Calculated properties

| Crystal | Symmetry | System | Method | Remark | Result |
|---|---|---|---|---|---|
| β-gallium oxide | - | V_{O}–N_{O} complex, O sites: CN = 3 to Ga, d_avg = 1.91 Å, and CN = 4 to Ga, d_avg = 2.01 Å, M = 0 μB (q = +1), 1 μB (q = 0), metastable at q = +1 | HISS | one charge is never the lowest (negative U); from an extrapolated curve; such values missed their lab check | Franck–Condon relaxation energy in charge state 0 after a vertical transition from charge state +1 2.52 eV |
| diamond cubic silicon | - | O_{i}–Te_{Si} complex, spin magnetic moments of 1 and 0 μB in charge states +1 and 0, respectively | HSE06 | depends on the cell's size; such values missed their lab check | Franck–Condon relaxation energy in charge state +1 after a vertical transition from charge state 0 0.01 eV; S (q = +1, from the q = 0 geometry) 0.60; effective mode energy in charge state +1, one-dimensional +1/0 configuration coordinate 24 meV; Franck–Condon relaxation energy in charge state 0 after a vertical transition from charge state +1 0.01 eV; S (q = 0, from the q = +1 geometry) 0.57; effective mode energy in charge state 0, one-dimensional +1/0 configuration coordinate 23 meV |
| cubic diamond (carbon) | - | V_{C}–Al_{C} complex, spin magnetic moments of 1 and 0 μB in charge states -2 and -3, respectively | HISS | an unsure charge correction; such values missed their lab check | Franck–Condon relaxation energy in charge state -2 after a vertical transition from charge state -3 0.10 eV; S (q = -2, from the q = -3 geometry) 1.8; effective mode energy in charge state -2, one-dimensional -2/-3 configuration coordinate 59 meV; Franck–Condon relaxation energy in charge state -3 after a vertical transition from charge state -2 0.25 eV; S (q = -3, from the q = -2 geometry) 3.1; effective mode energy in charge state -3, one-dimensional -2/-3 configuration coordinate 79 meV |
| α-quartz silica | - | Cu_{i}–C_{O} complex, spin magnetic moments of 1 and 2 μB in charge states +2 and +1, respectively | HSE06 | may be a broken-symmetry spin state; the spin is unsure; such values missed their lab check | Franck–Condon relaxation energy in charge state +2 after a vertical transition from charge state +1 1.12 eV; Franck–Condon relaxation energy in charge state +1 after a vertical transition from charge state +2 1.13 eV |
| alpha-Al2O3 | R-3c | Au on Al's site, net spin 0 μB at charge +2 and 1 μB at charge +1 | DD-r2SCAN | such values missed their lab check | Franck–Condon relaxation energy in charge state +2 after a vertical transition from charge state +1 1.44 eV; S (q = +2, from the q = +1 geometry) 20; effective mode energy in charge state +2, one-dimensional +2/+1 configuration coordinate 64 meV; Franck–Condon relaxation energy in charge state +1 after a vertical transition from charge state +2 1.57 eV; S (q = +1, from the q = +2 geometry) 23; effective mode energy in charge state +1, one-dimensional +2/+1 configuration coordinate 60 meV |
| monoclinic hafnium oxide | - | Li_{i}–Sn_{Hf} complex, net spin moment: 1 μB for charge 0, 0 μB for charge -1, metastable defect configuration for charge 0 | r2SCAN | one charge is never the lowest (negative U); such values missed their lab check | Franck–Condon relaxation energy in charge state 0 after a vertical transition from charge state -1 1.10 eV; S (q = 0, from the q = -1 geometry) 23; effective mode energy in charge state 0, one-dimensional 0/-1 configuration coordinate 41 meV; Franck–Condon relaxation energy in charge state -1 after a vertical transition from charge state 0 1.02 eV; S (q = -1, from the q = 0 geometry) 22; effective mode energy in charge state -1, one-dimensional 0/-1 configuration coordinate 39 meV |
| cubic yttrium oxide | Ia-3 | Sn_{Y}, at the Y site with 6 O neighbors (average distance 2.28 Å), spin moment 0 μB in the -1 charge state and 1 μB in the -2 charge state | r2SCAN | one charge is never the lowest (negative U); such values missed their lab check | Franck–Condon relaxation energy in charge state -1 after a vertical transition from charge state -2 1.37 eV; S (q = -1, from the q = -2 geometry) 50; effective mode energy in charge state -1, one-dimensional -1/-2 configuration coordinate 23 meV; effective mode energy in charge state -2, one-dimensional -1/-2 configuration coordinate 18 meV |
| bixbyite indium oxide | - | As_{O}, spin magnetic moments of 1 and 0 μB in charge states +4 and +3, respectively | r2SCAN | it has rearranged away from the named sites; one charge is never the lowest (negative U); such values missed their lab check | Franck–Condon relaxation energy in charge state +4 after a vertical transition from charge state +3 0.85 eV; S (q = +4, from the q = +3 geometry) 39; effective mode energy in charge state +4, one-dimensional +4/+3 configuration coordinate 17 meV; Franck–Condon relaxation energy in charge state +3 after a vertical transition from charge state +4 0.75 eV; S (q = +3, from the q = +4 geometry) 32; effective mode energy in charge state +3, one-dimensional +4/+3 configuration coordinate 18 meV |
| beta-silicon nitride | - | H_{i}–V_{Si} complex, net spin moment: 0 μB for charge -1, 1 μB for charge -2, metastable defect configuration for charge -1 | DD-r2SCAN | a lower electronic state was found; one charge is never the lowest (negative U); such values missed their lab check | Franck–Condon relaxation energy in charge state -1 after a vertical transition from charge state -2 0.42 eV; S (q = -1, from the q = -2 geometry) 5.4; effective mode energy in charge state -1, one-dimensional -1/-2 configuration coordinate 56 meV; Franck–Condon relaxation energy in charge state -2 after a vertical transition from charge state -1 0.52 eV; S (q = -2, from the q = -1 geometry) 6.0; effective mode energy in charge state -2, one-dimensional -1/-2 configuration coordinate 70 meV |
| 4H-silicon carbide | - | F_{i}–Al_{Si} complex, hexagonal Si site, spin moment 0 μB in charge state 0 and 1 μB in charge state -1, metastable in charge state 0 | r2SCAN | a lower electronic state was found; one charge is never the lowest (negative U); from an extrapolated curve; such values missed their lab check | Franck–Condon relaxation energy in charge state -1 after a vertical transition from charge state 0 3.85 eV |
| cubic gallium phosphide | - | Ag_{Ga}, spin magnetic moments of 3 and 2 μB in charge states +1 and 0, respectively | HISS | the spin is unsure; such values missed their lab check | Franck–Condon relaxation energy in charge state +1 after a vertical transition from charge state 0 0.16 eV; S (q = +1, from the q = 0 geometry) 8.6; effective mode energy in charge state +1, one-dimensional +1/0 configuration coordinate 17 meV; Franck–Condon relaxation energy in charge state 0 after a vertical transition from charge state +1 0.18 eV; S (q = 0, from the q = +1 geometry) 8.7; effective mode energy in charge state 0, one-dimensional +1/0 configuration coordinate 18 meV |
| HZO | Pc | H_{i}–Ta_{Hf} complex, net spin moment: 0 μB for charge 0, 1 μB for charge -1, metastable defect configuration for charge -1 | HISS | such values missed their lab check | Franck–Condon relaxation energy in charge state 0 after a vertical transition from charge state -1 0.98 eV; S (q = 0, from the q = -1 geometry) 17; effective mode energy in charge state 0, one-dimensional 0/-1 configuration coordinate 52 meV; Franck–Condon relaxation energy in charge state -1 after a vertical transition from charge state 0 0.96 eV; S (q = -1, from the q = 0 geometry) 17; effective mode energy in charge state -1, one-dimensional 0/-1 configuration coordinate 50 meV |
| zinc-blende boron nitride | - | vanadium-on-boron substitution, spin magnetic moments of 2 and 3 μB in charge states 0 and -1, respectively | r2SCAN | such values missed their lab check | Franck–Condon relaxation energy in charge state 0 after a vertical transition from charge state -1 0.44 eV; S (q = 0, from the q = -1 geometry) 5.2; effective mode energy in charge state 0, one-dimensional 0/-1 configuration coordinate 67 meV; Franck–Condon relaxation energy in charge state -1 after a vertical transition from charge state 0 0.39 eV; S (q = -1, from the q = 0 geometry) 4.7; effective mode energy in charge state -1, one-dimensional 0/-1 configuration coordinate 64 meV |
| wurtzite ZnO | P63mc | Re on Zn's site, net spin 1 μB at charge +4 and 2 μB at charge +3 | r2SCAN | an unsure charge correction; one charge would lose its carrier to a band; from an extrapolated curve; such values missed their lab check | Franck–Condon relaxation energy in charge state +4 after a vertical transition from charge state +3 0.73 eV; S (q = +4, from the q = +3 geometry) 25 |
| hexagonal La2O3 | P-3m1 | N on O's site, net spin 0 μB at charge +7 and 1 μB at charge +6, in a metastable form at charge +6 | r2SCAN | it has rearranged away from the named sites; one charge is never the lowest (negative U); an unsure charge correction; such values missed their lab check | Franck–Condon relaxation energy in charge state +7 after a vertical transition from charge state +6 1.07 eV; S (q = +7, from the q = +6 geometry) 55; effective mode energy in charge state +7, one-dimensional +7/+6 configuration coordinate 15 meV; Franck–Condon relaxation energy in charge state +6 after a vertical transition from charge state +7 0.96 eV; S (q = +6, from the q = +7 geometry) 48; effective mode energy in charge state +6, one-dimensional +7/+6 configuration coordinate 15 meV |
| wurtzite AlN | P63mc | Ag on Al's site, net spin 1 μB at charge -1 and 0 μB at charge -2 | r2SCAN | such values missed their lab check | Franck–Condon relaxation energy in charge state -1 after a vertical transition from charge state -2 0.57 eV; S (q = -1, from the q = -2 geometry) 13; effective mode energy in charge state -1, one-dimensional -1/-2 configuration coordinate 32 meV; Franck–Condon relaxation energy in charge state -2 after a vertical transition from charge state -1 0.63 eV; S (q = -2, from the q = -1 geometry) 16; effective mode energy in charge state -2, one-dimensional -1/-2 configuration coordinate 30 meV |